Computed values

With PET-MAD, harmonic, on a structure that the potential relaxed and DFT didn't, we obtain for rhombohedral Al4MoC3 in R-3m a lowest Γ-point optical phonon frequency from a machine-learned potential (negative if imaginary) of 59 1/cm, a ML-potential frequency of the top Gamma-point phonon excluding the LO shift of 860 1/cm, a MLIP-predicted frequency of the softest cell-doubling mode (negative for an unstable mode) of 33 1/cm, an imaginary soft-mode frequency from an ML potential (most negative value, 0 if none) of 0 1/cm, a maximum phonon frequency (machine-learning potential) of 860 1/cm and a mean phonon frequency ⟨ω⟩ (MLIP) of 419 1/cm.

Calculations on monoclinic FeCoSr4N4 in P2_1/m with PET-OMat, harmonic, on a structure that the potential relaxed and DFT didn't yield a lowest Γ-point optical phonon frequency from a machine-learned potential (negative if imaginary) of 24 1/cm, a ML-potential frequency of the top Gamma-point phonon excluding the LO shift of 838 1/cm, a MLIP-predicted frequency of the softest cell-doubling mode (negative for an unstable mode) of 12 1/cm, an imaginary soft-mode frequency from an ML potential (most negative value, 0 if none) of 0 1/cm, a maximum phonon frequency (machine-learning potential) of 838 1/cm and a mean phonon frequency ⟨ω⟩ (MLIP) of 245 1/cm.

With PET-MAD, harmonic, on a structure that the potential relaxed and DFT didn't, we obtain for triclinic BiAu2AgO in P1 a lowest Γ-point optical phonon frequency from a machine-learned potential (negative if imaginary) of 7 1/cm, a ML-potential frequency of the top Gamma-point phonon excluding the LO shift of 611 1/cm, a MLIP-predicted frequency of the softest cell-doubling mode (negative for an unstable mode) of 3 1/cm, an imaginary soft-mode frequency from an ML potential (most negative value, 0 if none) of 0 1/cm, a maximum phonon frequency (machine-learning potential) of 621 1/cm and a mean phonon frequency ⟨ω⟩ (MLIP) of 143 1/cm.

Calculations on monoclinic Nb2SnO5 in Pc with PET-MAD, harmonic, on a structure that the potential relaxed and DFT didn't yield a lowest Γ-point optical phonon frequency from a machine-learned potential (negative if imaginary) of -27 1/cm, a ML-potential frequency of the top Gamma-point phonon excluding the LO shift of 880 1/cm, a MLIP-predicted frequency of the softest cell-doubling mode (negative for an unstable mode) of -27 1/cm, an imaginary soft-mode frequency from an ML potential (most negative value, 0 if none) of -27 1/cm and a maximum phonon frequency (machine-learning potential) of 901 1/cm.

Calculations on monoclinic Ga4O5 in C2/m with PET-MAD, harmonic, on a structure that the potential relaxed and DFT didn't yield a lowest Γ-point optical phonon frequency from a machine-learned potential (negative if imaginary) of 84 1/cm, a ML-potential frequency of the top Gamma-point phonon excluding the LO shift of 781 1/cm, a MLIP-predicted frequency of the softest cell-doubling mode (negative for an unstable mode) of 54 1/cm, an imaginary soft-mode frequency from an ML potential (most negative value, 0 if none) of 0 1/cm, a maximum phonon frequency (machine-learning potential) of 782 1/cm and a mean phonon frequency ⟨ω⟩ (MLIP) of 364 1/cm.

With PET-OMat, harmonic, on a structure that the potential relaxed and DFT didn't, we obtain for monoclinic NbPdO4 in P2_1/c a lowest Γ-point optical phonon frequency from a machine-learned potential (negative if imaginary) of 25 1/cm, a ML-potential frequency of the top Gamma-point phonon excluding the LO shift of 901 1/cm, a MLIP-predicted frequency of the softest cell-doubling mode (negative for an unstable mode) of 13 1/cm, an imaginary soft-mode frequency from an ML potential (most negative value, 0 if none) of 0 1/cm, a maximum phonon frequency (machine-learning potential) of 923 1/cm and a mean phonon frequency ⟨ω⟩ (MLIP) of 353 1/cm.

Calculations on orthorhombic Au4Ag2Ra in Pnnm with PET-MAD, harmonic, on a structure that the potential relaxed and DFT didn't yield a lowest Γ-point optical phonon frequency from a machine-learned potential (negative if imaginary) of 31 1/cm, a ML-potential frequency of the top Gamma-point phonon excluding the LO shift of 146 1/cm, a MLIP-predicted frequency of the softest cell-doubling mode (negative for an unstable mode) of 14 1/cm, an imaginary soft-mode frequency from an ML potential (most negative value, 0 if none) of 0 1/cm, a maximum phonon frequency (machine-learning potential) of 150 1/cm and a mean phonon frequency ⟨ω⟩ (MLIP) of 77 1/cm.

Calculations on trigonal Cu5TeS4 in P-3m1 with PET-MAD, harmonic, on a structure that the potential relaxed and DFT didn't yield a lowest Γ-point optical phonon frequency from a machine-learned potential (negative if imaginary) of 17 1/cm, a ML-potential frequency of the top Gamma-point phonon excluding the LO shift of 445 1/cm, a MLIP-predicted frequency of the softest cell-doubling mode (negative for an unstable mode) of 9 1/cm, an imaginary soft-mode frequency from an ML potential (most negative value, 0 if none) of 0 1/cm, a maximum phonon frequency (machine-learning potential) of 445 1/cm and a mean phonon frequency ⟨ω⟩ (MLIP) of 184 1/cm.

With PET-MAD, harmonic, on a structure that the potential relaxed and DFT didn't, we obtain for monoclinic Au2Zn2O3 in P2_1/c a lowest Γ-point optical phonon frequency from a machine-learned potential (negative if imaginary) of 13 1/cm, a ML-potential frequency of the top Gamma-point phonon excluding the LO shift of 656 1/cm, a MLIP-predicted frequency of the softest cell-doubling mode (negative for an unstable mode) of 3 1/cm, an imaginary soft-mode frequency from an ML potential (most negative value, 0 if none) of 0 1/cm, a maximum phonon frequency (machine-learning potential) of 656 1/cm and a mean phonon frequency ⟨ω⟩ (MLIP) of 273 1/cm.

With PET-MAD, harmonic, on a structure that the potential relaxed and DFT didn't, we obtain for hexagonal Al3NTe3 in P6_3/m a lowest Γ-point optical phonon frequency from a machine-learned potential (negative if imaginary) of 37 1/cm, a ML-potential frequency of the top Gamma-point phonon excluding the LO shift of 864 1/cm, a MLIP-predicted frequency of the softest cell-doubling mode (negative for an unstable mode) of 20 1/cm, an imaginary soft-mode frequency from an ML potential (most negative value, 0 if none) of 0 1/cm, a maximum phonon frequency (machine-learning potential) of 889 1/cm and a mean phonon frequency ⟨ω⟩ (MLIP) of 258 1/cm.

With PET-MAD, harmonic, on a structure that the potential relaxed and DFT didn't, we obtain for La2Ge2VN5 in P-421m a lowest Γ-point optical phonon frequency from a machine-learned potential (negative if imaginary) of 77 1/cm, a ML-potential frequency of the top Gamma-point phonon excluding the LO shift of 841 1/cm, a MLIP-predicted frequency of the softest cell-doubling mode (negative for an unstable mode) of 48 1/cm, an imaginary soft-mode frequency from an ML potential (most negative value, 0 if none) of 0 1/cm, a maximum phonon frequency (machine-learning potential) of 842 1/cm and a mean phonon frequency ⟨ω⟩ (MLIP) of 342 1/cm.

With PET-MAD, harmonic, on a structure that the potential relaxed and DFT didn't, we obtain for monoclinic BiAuO5S in P2_1/c a lowest Γ-point optical phonon frequency from a machine-learned potential (negative if imaginary) of 31 1/cm, a ML-potential frequency of the top Gamma-point phonon excluding the LO shift of 1161 1/cm, a MLIP-predicted frequency of the softest cell-doubling mode (negative for an unstable mode) of 18 1/cm, an imaginary soft-mode frequency from an ML potential (most negative value, 0 if none) of 0 1/cm, a maximum phonon frequency (machine-learning potential) of 1212 1/cm and a mean phonon frequency ⟨ω⟩ (MLIP) of 396 1/cm.

Calculations on orthorhombic Sn2Ga2O5 in Pbcn with PET-MAD, harmonic, on a structure that the potential relaxed and DFT didn't yield a lowest Γ-point optical phonon frequency from a machine-learned potential (negative if imaginary) of 8 1/cm, a ML-potential frequency of the top Gamma-point phonon excluding the LO shift of 668 1/cm, a MLIP-predicted frequency of the softest cell-doubling mode (negative for an unstable mode) of 6 1/cm, an imaginary soft-mode frequency from an ML potential (most negative value, 0 if none) of 0 1/cm, a maximum phonon frequency (machine-learning potential) of 683 1/cm and a mean phonon frequency ⟨ω⟩ (MLIP) of 324 1/cm.

With PET-MAD, harmonic, on a structure that the potential relaxed and DFT didn't, we obtain for orthorhombic Ge2SiP4 in Pnma a lowest Γ-point optical phonon frequency from a machine-learned potential (negative if imaginary) of 21 1/cm, a ML-potential frequency of the top Gamma-point phonon excluding the LO shift of 481 1/cm, a MLIP-predicted frequency of the softest cell-doubling mode (negative for an unstable mode) of 15 1/cm, an imaginary soft-mode frequency from an ML potential (most negative value, 0 if none) of 0 1/cm, a maximum phonon frequency (machine-learning potential) of 482 1/cm and a mean phonon frequency ⟨ω⟩ (MLIP) of 262 1/cm.